When vacancy-assisted Be migration in cubic CoSi2 in Fm-3m (on Si's site, paired with a vacancy of Si) is calculated with r²SCAN, the QTAIM charge of Be in the ground-state configuration is 1.54 e, the magnetic moment of Be in the lowest-energy state is 0 μ_B, the relaxation volume in the lowest-energy state is -7.4 Å³, the shortest Be-Co distance in the lowest-energy state is 2.32 angstrom and the shortest Be-Si distance in the lowest-energy state is 2.46 angstrom.
When Be on Ga's site next to F on N's site in wurtzite GaN in P63mc (charge -1, atom: Be with 1 F at 1.63 Å and 3 N at 1.75 to 1.82 Å, part of the defect) is calculated with r²SCAN, the net Bader charge on Be in the ground state is 1.72 e.